First-principles data

crystal, space group, case, functional, remark, result
Ag2Cu3(100) surface, "P4/nmm, no. 129", 11.5 Å thick, HSE06 hybrid DFT, doubtful, electronic density of states near the Fermi level (within about 0.2 eV) 0.228 states/eV per atom
Pd4Au3Sn2, C2/m, "(010) surface, 4.1 Å film", HISS, doubtful, electronic density of states near the Fermi level (within about 0.2 eV) 0.343 states/eV per atom
Ba2PtCu(11-20) surface, "R3m, no. 160", 8.9 Å thick, r2SCAN meta-GGA, -, electronic density of states near the Fermi level (within about 0.2 eV) 0.790 states/eV per atom
Sc2PtPdGa4, Amm2, -, GGA-PBEsol, -, electronic density of states near the Fermi level (within about 0.2 eV) 0.386 states/eV per atom; G_Hill 55.48 GPa; E_VRH 145.1 GPa; polycrystalline Poisson's ratio ν (Hill average) 0.307; longitudinal sound speed in the polycrystalline material 4.866 km/s; polycrystalline transverse sound velocity 2.566 km/s
Cu2Al(10-10) surface, "P-3m1, no. 164", 10.7 Å thick, r2SCAN+D3(BJ)-ATM, -, electronic density of states near the Fermi level (within about 0.2 eV) 0.314 states/eV per atom
L12 Pt3Sn, -, -, DFT-LDA, -, electronic density of states near the Fermi level (within about 0.2 eV) 0.311 states/eV per atom; average Fermi velocity 3.062 10⁵ m/s
W5Ir4Ni(101) surface, "P4/mmm, no. 123", 10.8 Å thick, r2SCAN meta-GGA, -, electronic density of states near the Fermi level (within about 0.2 eV) 0.691 states/eV per atom
LaPt2Ge(100) surface, "Pnma, no. 62", 11.4 Å thick, r2SCAN+SOC, -, electronic density of states near the Fermi level (within about 0.2 eV) 0.537 states/eV per atom
Zr2ZnAl, -, "(100) thin film, approximately 11 Å in thickness, {110}-oriented in the parent tetragonal frame, gallium in place of the outermost aluminum", r2SCAN meta-GGA, -, electronic density of states near the Fermi level (within about 0.2 eV) 0.896 states/eV per atom
PtSbAs(001) surface, "P21/c, no. 14", 9.4 Å thick, HISS, -, electronic density of states near the Fermi level (within about 0.2 eV) 0.167 states/eV per atom
Ag2Cu3Al(001) surface, "P2/m, no. 10", 13.1 Å thick, HSE06 hybrid DFT, -, electronic density of states near the Fermi level (within about 0.2 eV) 0.234 states/eV per atom
TiCoSi(010) surface, "P21/m, no. 11", 5.5 Å thick, vdW-DF2, -, electronic density of states near the Fermi level (within about 0.2 eV) 1.004 states/eV per atom
PdIn2(100) surface, "I4/mcm, no. 140", 9.8 Å thick, HSE06 hybrid DFT, -, electronic density of states near the Fermi level (within about 0.2 eV) 0.313 states/eV per atom
Nb4SbSe8(001) surface, "F-43m, no. 216", 10.6 Å thick, vdW-DF2, -, electronic density of states near the Fermi level (within about 0.2 eV) 0.493 states/eV per atom
Pd7Cu5, -, "(100) thin film, ~7 Å slab cut parallel to {10-10} of the hexagonal parent structure, with Zn occupying the outermost Cu sites", DFT-LDA, -, electronic density of states near the Fermi level (within about 0.2 eV) 1.168 states/eV per atom
HfNiGa(10-10) surface, "P-62m, no. 189", 17.6 Å thick, r2SCAN+SOC, -, electronic density of states near the Fermi level (within about 0.2 eV) 0.443 states/eV per atom